Simulation summary

| crystal | symmetry | system | method | remark | result |
|---|---|---|---|---|---|
| Rb3NbO4 | I-42m, tetragonal | (100)-plane biaxial strain: +1.5% | HSE06 | - | calculated VBM–CBM gap 4.65 eV |
| CdMn3Se2Te2 | R3m, rhombohedral | 2 GPa | vdW-DF-C09 | not the ground state | largest local magnetic moment (spin contribution) 4.723 Bohr magnetons |
| AsS2 | P-3m1 | - | RPA@r2SCAN | doubtful: it includes the strain energy of another functional's geometry | ΔE relative to C2/m 103.0 meV/atom |
| Cu4HgSn | C2/m, monoclinic | - | r2SCAN | - | ρ 10.59 g/cm3; ⟨d_NN⟩ 2.600 Å; unit-cell edge length a 9.246 Å; b lattice parameter 3.226 Å; length of lattice vector c 6.436 Å; lattice parameter β (conventional cell) 110.4 degrees |